DFT results

1. OH-terminated amorphous HfO2 (6.7 OH nm⁻²), reaction [C3H4F3S]* + Hf(NMe2)4 → NMe2* + [C3H4F3S]Hf(NMe2)3 (Hf(NMe2)4 = tetrakis(dimethylamido)hafnium) at a full inhibitor layer of CF3C2H4SH (bound by CF3C2H4SH + OH* → C3H4SF3* + H2O; 3.3 per nm²), lateral cell area 1.19 nm², under 10 Pa of gas: transition-state theory on r²SCAN+rVV10 (remark: not checked against measurements; from a constrained structure, not a true saddle; one patch of a glass that a learned potential made; with estimated vibrations) log10 of the net rate per site in s⁻¹ at 150 °C, ignoring competing reactions -18.6, log10 of the net rate per site in s⁻¹ at 250 °C, ignoring competing reactions -16.6, log10 of the net rate per site in s⁻¹ at 350 °C, ignoring competing reactions -15.2
2. amorphous Si3N4 with 4.3 F and 4.3 NH per nm², reaction Mo(PhEt)2 → Mo(PhEt)* + PhEt (Mo(PhEt)2 = bis(ethylbenzene)molybdenum), 1.16 nm² cell: r²SCAN+rVV10 (remark: this method missed its lab check on barriers; a lower path may exist; crowded by its periodic images; from a constrained structure, not a true saddle; its edge-sharing tetrahedra may be unusually reactive; one patch of a glass that a learned potential made; the slab has a lower form) surface reaction barrier starting from the adsorbed state 1.96 eV
3. pristine (100) surface of TiN, reaction C2F3O2* → CF3* + CO2 at a full inhibitor layer of CF3COOH (bound by CF3COOH → C2O2F3* + ½ H2; 5.6 per nm²), surface cell area 1.78 nm²: optB88-vdW//r²SCAN+rVV10 (remark: r2SCAN+rVV10 missed its lab check on layers' densities and losses; a higher saddle may lie on the way) activation barrier 2.80 eV
4. hydroxylated monoclinic ZrO2(-111), with 4.5 bridging OH per nm², reaction [C4H10O3P]H* + Hf(NMe2)4 → [C4H10O3P]Hf(NMe2)3* + HNMe2 (Hf(NMe2)4 = tetrakis(dimethylamido)hafnium) at a full inhibitor layer of butylphosphonic acid (bound by BuPO3H2 + OH* → PC4H10O3* + H2O; 4.5 per nm²), less one molecule per cell,, 1.33 nm² cell: optB88-vdW//r²SCAN+rVV10 (remark: not checked against measurements; the reference layer relaxed to a lower form; the top may be a constrained point on the way into the layer) surface reaction barrier starting from the adsorbed state 0.16 eV
5. bare W(110), bis(diethylamino)silane adsorbed on a full inhibitor layer of butanethiol (bound by BuSH → C4H9S* + ½ H2; 6.1 per nm²), 1.48 nm² cell: r²SCAN+rVV10 minimum molecule–inhibitor H–H distance 2.25 Å, height of the precursor Si atom above the topmost heavy atom of the undisturbed layer 5.0 Å, Bader charge of the adsorbate 0.00 e
6. OH-terminated amorphous SiO2 (4.1 OH nm⁻²), reaction Mo(CO)6 → Mo(CO)5* + CO at a full inhibitor layer of (dimethylamino)dimethyl(octyl)silane (bound by SiMe2(nOct)(NMe2) + H* → SiC10H23* + C2H7N; 2.8 per nm²), less one molecule per cell,, lateral cell area 1.45 nm², under 10 Pa of gas: transition-state theory on rev-vdW-DF2//r²SCAN+rVV10 (remark: not checked against measurements; one patch of a glass that a learned potential made; the reference layer relaxed to a lower form; the slab has a lower form; with estimated vibrations) log10 of the net rate per site in s⁻¹ at 150 °C, ignoring competing reactions -14.9, log10 of the net rate per site in s⁻¹ at 250 °C, ignoring competing reactions -12.2, log10 of the net rate per site in s⁻¹ at 350 °C, ignoring competing reactions -10.3
7. pristine Ru(0001), reaction Hf(NMe2)4 → C8H23HfN4* + H* (by C-H scission; Hf(NMe2)4 = tetrakis(dimethylamido)hafnium) at a full inhibitor layer of (dimethylamino)dimethyl(octyl)silane (bound by SiMe2(nOct)(NMe2) → SiC12H28N* + ½ H2; 1.9 per nm²), less one molecule per cell,, lateral cell area 1.57 nm², under 10 Pa of gas: transition-state theory on rev-vdW-DF2//r²SCAN+rVV10 (remark: not checked against measurements; an unconfirmed saddle; the inhibitors move aside, over an unknown barrier; the reference layer relaxed to a lower form; with estimated vibrations) Arrhenius activation energy referenced to the adsorbed state at 250 °C 0.52 eV, log k (base 10, k in s⁻¹) for the surface reaction from the adsorbed state at 250 °C 3.6, log10(k_rev/s⁻¹) at 250 °C 9.3, log10 of the probability of reaction per gas-surface collision at 250 °C -6.6
8. OH-terminated amorphous Al2O3 (7.2 OH nm⁻²), reaction O-[C3H9Si]* + ZnEt2 → O-ZnEt* + [C3H9Si]Et (ZnEt2 = diethylzinc) at a full inhibitor layer of (dimethylamino)trimethylsilane (bound by SiMe3(NMe2) + H* → SiC3H9* + C2H7N; 2.7 per nm²), lateral cell area 1.11 nm², under 10 Pa of gas: transition-state theory on ωB97M-V//r²SCAN+rVV10 (remark: not checked against measurements; one patch of a glass that a learned potential made; the slab has a lower form; with estimated vibrations) log10 of the net rate per site in s⁻¹ at 150 °C, ignoring competing reactions -14.6, log10 of the net rate per site in s⁻¹ at 250 °C, ignoring competing reactions -12.0, log10 of the net rate per site in s⁻¹ at 350 °C, ignoring competing reactions -10.2
9. (0001) surface of wurtzite CoO bearing 5.7 bridging OH groups per square nanometre, representing cobalt native oxide, reaction C6H11O* + H2O → C6H12O + OH* at a full inhibitor layer of 3-hexyne (bound by hexyne + H* → C6H11*; 2.8 per nm²), surface cell area 1.40 nm²: HSE06-D3(BJ)//r²SCAN+rVV10 (remark: r2SCAN+rVV10 missed its lab check on layers' densities and losses) reaction energy to the adsorbed products, relative to the separated reactants 0.18 eV, ΔE, separated reactants → separated products 0.66 eV, byproduct desorption energy, E_des 0.48 eV
10. bare Cu(111), inhibitor layer of diethyl disulfide (bound by Et2S2 → 2 C2H5S*), 1.48 nm² cell, 0.7 molecules per nm²: r²SCAN+rVV10 fraction of the surface shadowed by the molecules' van der Waals spheres 0.30, maximum opening diameter 7.5 Å, ⟨z_top⟩ of the adsorbed molecules relative to the surface 4.2 Å
11. Si(100)-(2×1), with one H on each dimer atom, carrying the product of MoOCl4 → MoOCl3* + Cl* (opening one of the surface's Si-Si bonds), reaction MoCl3(μ-O)* + H2 → MoHCl2(μ-O)* + HCl, surface cell area 1.18 nm²: optB88-vdW//r²SCAN+rVV10 (remark: not checked against measurements; a lower path may exist; the precursor's own reaction is doubtful) surface reaction barrier starting from the adsorbed state 1.05 eV, apparent activation energy relative to the separated reactants 0.97 eV, largest local barrier along the path, from an on-path minimum 1.31 eV
12. bare cubic TaN(100), distorted, HfCl4 adsorbed on a full inhibitor layer of 3-hexyne (bound by hexyne → C6H9* + ½ H2; 3.2 per nm²), less one molecule per cell,, 1.54 nm² cell: rev-vdW-DF2//r²SCAN+rVV10 (remark: not checked against measurements; includes a rearrangement of the surface; it binds more strongly between the inhibitors; its electronic state is in doubt; the ideal slab's distortion is peculiar to this cell) E_ads of the molecule (negative = bound) -0.96 eV
13. disordered RuO2 layer on Ru(0001), with 3.8 OH per nm² (a model of ruthenium's native oxide), MoCl5 adsorbed on a full inhibitor layer of aniline (bound by aniline + OH* → C6H6N* + H2O; 3.8 per nm²), 1.57 nm² cell: r²SCAN+rVV10 (remark: one patch of a glass that a learned potential made; the adsorbed precursor is ionized, so this holds only at about one per cell) d(Cl_mol···H_inh), shortest 2.58 Å, height of the precursor Mo atom above the topmost heavy atom of the undisturbed layer 1.3 Å, Bader charge of the adsorbate -0.61 e
14. pristine Rh(111), MoF6 adsorbed, surface cell area 0.99 nm²: r²SCAN+rVV10 (remark: r2SCAN+rVV10's magnetism here may be an artefact) minimum F(molecule)–Rh(surface) distance 2.17 Å, maximum fractional increase in the molecule's Mo-F bond length upon adsorption 8 %, Bader charge of the adsorbate -0.85 e